{"formula": "a-InGaZnO4", "case": "In atom (neighbours O at 2.02, 2.10, 2.11 and 2.12 Å; nearest metal Ga at 3.15 Å; 2.68 Å from the defect) at interstitial H (charge 0; as H on metal; nearest metals Zn at 1.7 Å, In at 2.1 Å, In at 2.7 Å, In at 3.1 Å and Ga at 3.3 Å)", "xc": "r2SCAN", "remark": "a learned potential made the glass; the structure isn't a minimum in HSE06; this method's Ga and In couplings were 30 to 70% too small in two measured radicals; the isotropic part lacks core polarization; this form is never the stable one in HSE06", "a_iso(¹¹⁵In) [MHz]": -82.4, "principal ¹¹⁵In hyperfine coupling constant of least magnitude [MHz]": -80.0, "middle eigenvalue of the In-115 hyperfine matrix (ordered by magnitude) [MHz]": -81.2, "¹¹⁵In hyperfine coupling tensor principal component (largest in magnitude) [MHz]": -85.8}
{"formula": "amorphous In-Ga-Zn oxide (In:Ga:Zn = 5:1:6)", "case": "In atom (neighbours O at 2.07, 2.15, 2.17, 2.20, 2.28 and 2.30 Å; nearest metal Zn at 2.90 Å; 3.91 Å from the defect) at interstitial H (charge 0; as H on metal; nearest metals Zn at 1.6 Å, Zn at 1.8 Å, Zn at 2.4 Å, Zn at 3.2 Å and Zn at 3.3 Å)", "xc": "HSE06 on r2SCAN geometries", "remark": "a learned potential made the glass; the structure isn't a minimum in HSE06; this method's Ga and In couplings were 30 to 70% too small in two measured radicals; the isotropic part lacks core polarization; this form is never the stable one in HSE06", "a_iso(¹¹⁵In) [MHz]": -48.7, "principal ¹¹⁵In hyperfine coupling constant of least magnitude [MHz]": -48.3, "middle eigenvalue of the In-115 hyperfine matrix (ordered by magnitude) [MHz]": -48.7, "¹¹⁵In hyperfine coupling tensor principal component (largest in magnitude) [MHz]": -49.1}
{"formula": "amorphous In-Ga-Zn oxide (In:Ga:Zn = 4:2:3)", "case": "In atom (neighbours O at 2.04, 2.18, 2.20, 2.24, 2.31 and 2.31 Å; nearest metal Zn at 3.18 Å; 5.31 Å from the defect) at an O vacancy (charge +1; the missing O was bonded to 1 In, 1 Ga and 1 Zn; nearest metals Ga at 1.9 Å, Zn at 2.3 Å, In at 2.6 Å, Zn at 3.0 Å and In at 3.5 Å)", "xc": "HSE06 on r2SCAN geometries", "remark": "not checked against measurements; a learned potential made the glass; it may ionize in a larger cell; this method's Ga and In couplings were 30 to 70% too small in two measured radicals; the isotropic part lacks core polarization; this form is never the stable one in HSE06", "a_iso(¹¹⁵In) [MHz]": 75.2, "principal ¹¹⁵In hyperfine coupling constant of least magnitude [MHz]": 72.3, "middle eigenvalue of the In-115 hyperfine matrix (ordered by magnitude) [MHz]": 72.7, "¹¹⁵In hyperfine coupling tensor principal component (largest in magnitude) [MHz]": 80.6}
{"formula": "amorphous In-Ga-O with In:Ga = 3:1", "case": "In atom (neighbours O at 2.07, 2.10, 2.13, 2.17, 2.19 and 2.37 Å; nearest metal Ga at 3.09 Å; 5.01 Å from the defect) at an O vacancy (charge +1; the missing O was bonded to 3 In and 1 Ga; nearest metals In at 2.1 Å, In at 2.1 Å, Ga at 2.4 Å, In at 2.6 Å and In at 3.6 Å)", "xc": "LAK on r2SCAN geometries", "remark": "not checked against measurements; a learned potential made the glass; it may ionize in a larger cell; the isotropic part lacks core polarization; this form is never the stable one in HSE06", "a_iso(¹¹⁵In) [MHz]": 99.0, "principal ¹¹⁵In hyperfine coupling constant of least magnitude [MHz]": 95.0, "middle eigenvalue of the In-115 hyperfine matrix (ordered by magnitude) [MHz]": 95.0, "¹¹⁵In hyperfine coupling tensor principal component (largest in magnitude) [MHz]": 106}
{"formula": "amorphous indium gallium zinc oxide with an atomic ratio of In:Ga:Zn = 2:3:1", "case": "In atom (neighbours O at 2.12, 2.13, 2.15, 2.21 and 2.24 Å; nearest metal Ga at 3.05 Å; 2.33 Å from the defect) at an O vacancy (charge +1; the missing O was bonded to 2 In and 2 Ga; nearest metals Ga at 1.9 Å, In at 2.3 Å, Ga at 2.5 Å, In at 2.8 Å and In at 3.6 Å)", "xc": "LAK on r2SCAN geometries", "remark": "not checked against measurements; a learned potential made the glass; it may ionize in a larger cell; the isotropic part lacks core polarization; this form is never the stable one in HSE06", "a_iso(¹¹⁵In) [MHz]": 251, "principal ¹¹⁵In hyperfine coupling constant of least magnitude [MHz]": 237, "middle eigenvalue of the In-115 hyperfine matrix (ordered by magnitude) [MHz]": 239, "¹¹⁵In hyperfine coupling tensor principal component (largest in magnitude) [MHz]": 276}
{"formula": "amorphous In-Ga-Zn oxide (In:Ga:Zn = 2:1:3)", "case": "In atom (neighbours O at 2.08, 2.12, 2.19, 2.29 and 2.40 Å; nearest metal Zn at 3.35 Å; 4.86 Å from the defect) at an O vacancy (charge +1; the missing O was bonded to 1 Ga and 3 Zn; nearest metals Ga at 1.8 Å, Zn at 1.9 Å, Zn at 2.4 Å, Zn at 2.4 Å and Zn at 3.3 Å)", "xc": "LAK on r2SCAN geometries", "remark": "not checked against measurements; a learned potential made the glass; it may ionize in a larger cell; the isotropic part lacks core polarization; this form is never the stable one in HSE06", "a_iso(¹¹⁵In) [MHz]": 74.0, "principal ¹¹⁵In hyperfine coupling constant of least magnitude [MHz]": 71.0, "middle eigenvalue of the In-115 hyperfine matrix (ordered by magnitude) [MHz]": 72.0, "¹¹⁵In hyperfine coupling tensor principal component (largest in magnitude) [MHz]": 79.0}
{"formula": "amorphous In-Ga oxide (In:Ga = 1:5)", "case": "In atom (neighbours O at 2.10, 2.11, 2.17, 2.22, 2.24 and 2.39 Å; nearest metal Ga at 2.88 Å; 4.55 Å from the defect) at an O vacancy (charge +1; the missing O was bonded to 1 In and 2 Ga; nearest metals Ga at 2.1 Å, In at 2.1 Å, Ga at 2.6 Å, Ga at 2.9 Å and Ga at 3.4 Å)", "xc": "r2SCAN", "remark": "not checked against measurements; a learned potential made the glass; it may ionize in a larger cell; this method's Ga and In couplings were 30 to 70% too small in two measured radicals; the isotropic part lacks core polarization; this form is never the stable one in HSE06", "a_iso(¹¹⁵In) [MHz]": 203, "principal ¹¹⁵In hyperfine coupling constant of least magnitude [MHz]": 202, "middle eigenvalue of the In-115 hyperfine matrix (ordered by magnitude) [MHz]": 203, "¹¹⁵In hyperfine coupling tensor principal component (largest in magnitude) [MHz]": 204}
{"formula": "amorphous In-Zn-O with In:Zn = 2:1", "case": "In atom (neighbours O at 2.06, 2.07, 2.10, 2.10 and 2.33 Å; H at 2.29 Å; nearest metal Zn at 3.19 Å; 2.17 Å from the defect) at an O vacancy holding two H (charge +1; as two H on metals; the missing O was bonded to 3 In and 1 Zn; nearest metals In at 2.2 Å, In at 2.2 Å, In at 2.5 Å, Zn at 2.6 Å and In at 3.3 Å)", "xc": "HSE06 on r2SCAN geometries", "remark": "a learned potential made the glass; the structure isn't a minimum in HSE06; this method's Ga and In couplings were 30 to 70% too small in two measured radicals; the isotropic part lacks core polarization; this form is never the stable one in HSE06", "a_iso(¹¹⁵In) [MHz]": -107, "principal ¹¹⁵In hyperfine coupling constant of least magnitude [MHz]": -94.0, "middle eigenvalue of the In-115 hyperfine matrix (ordered by magnitude) [MHz]": -112, "¹¹⁵In hyperfine coupling tensor principal component (largest in magnitude) [MHz]": -113}
{"formula": "amorphous indium gallium zinc oxide with an atomic ratio of In:Ga:Zn = 1:2:1", "case": "In atom (neighbours O at 2.11, 2.13, 2.17, 2.17, 2.23 and 2.36 Å; nearest metal Zn at 2.92 Å; 5.3 Å from the defect) at an O vacancy (charge +1; the missing O was bonded to 2 In and 1 Ga; nearest metals Ga at 1.9 Å, In at 2.2 Å, In at 2.3 Å, Zn at 2.9 Å and In at 3.7 Å)", "xc": "LAK on r2SCAN geometries", "remark": "not checked against measurements; a learned potential made the glass; the isotropic part lacks core polarization; this form is never the stable one in HSE06", "a_iso(¹¹⁵In) [MHz]": 51.9, "principal ¹¹⁵In hyperfine coupling constant of least magnitude [MHz]": 49.2, "middle eigenvalue of the In-115 hyperfine matrix (ordered by magnitude) [MHz]": 49.6, "¹¹⁵In hyperfine coupling tensor principal component (largest in magnitude) [MHz]": 56.9}
{"formula": "amorphous In-Zn-O with In:Zn = 1:1", "case": "In atom (neighbours O at 2.09, 2.12, 2.19, 2.19 and 2.20 Å; nearest metal Zn at 3.04 Å; 2.13 Å from the defect) at an O vacancy (charge +1; the missing O was bonded to 2 In and 2 Zn; nearest metals Zn at 1.9 Å, In at 2.0 Å, In at 2.1 Å, Zn at 2.3 Å and Zn at 3.1 Å)", "xc": "HSE06 on r2SCAN geometries", "remark": "not checked against measurements; a learned potential made the glass; it may ionize in a larger cell; this method's Ga and In couplings were 30 to 70% too small in two measured radicals; the isotropic part lacks core polarization; this form is never the stable one in HSE06", "a_iso(¹¹⁵In) [MHz]": 457, "principal ¹¹⁵In hyperfine coupling constant of least magnitude [MHz]": 428, "middle eigenvalue of the In-115 hyperfine matrix (ordered by magnitude) [MHz]": 431, "¹¹⁵In hyperfine coupling tensor principal component (largest in magnitude) [MHz]": 513}
{"formula": "amorphous In-Ga-Zn oxide (In:Ga:Zn = 1:1:2)", "case": "In atom (neighbours O at 2.10, 2.12, 2.23, 2.24 and 2.26 Å; nearest metal Ga at 3.11 Å; 1.98 Å from the defect) at an O vacancy holding one H (charge 0; as H on metal; the missing O was bonded to 1 In, 1 Ga and 2 Zn; nearest metals In at 2.0 Å, In at 2.0 Å, Zn at 2.1 Å, Ga at 2.6 Å and Zn at 3.3 Å)", "xc": "r2SCAN", "remark": "not checked against measurements; a learned potential made the glass; it may ionize in a larger cell; this method's Ga and In couplings were 30 to 70% too small in two measured radicals; the isotropic part lacks core polarization; this form is never the stable one in HSE06", "a_iso(¹¹⁵In) [MHz]": 1349, "principal ¹¹⁵In hyperfine coupling constant of least magnitude [MHz]": 1310, "middle eigenvalue of the In-115 hyperfine matrix (ordered by magnitude) [MHz]": 1318, "¹¹⁵In hyperfine coupling tensor principal component (largest in magnitude) [MHz]": 1419}
{"formula": "amorphous In-Ga-O with In:Ga = 1:2", "case": "In atom (neighbours O at 2.04, 2.09, 2.17, 2.17 and 2.25 Å; nearest metal Ga at 3.14 Å; 4.07 Å from the defect) at interstitial H (charge 0; as H on metal; nearest metals Ga at 2.0 Å, Ga at 2.7 Å, Ga at 2.8 Å, Ga at 3.0 Å and Ga at 3.1 Å)", "xc": "r2SCAN", "remark": "a learned potential made the glass; this method's Ga and In couplings were 30 to 70% too small in two measured radicals; the isotropic part lacks core polarization; this form is never the stable one in HSE06", "a_iso(¹¹⁵In) [MHz]": 50.7, "principal ¹¹⁵In hyperfine coupling constant of least magnitude [MHz]": 48.6, "middle eigenvalue of the In-115 hyperfine matrix (ordered by magnitude) [MHz]": 49.0, "¹¹⁵In hyperfine coupling tensor principal component (largest in magnitude) [MHz]": 54.5}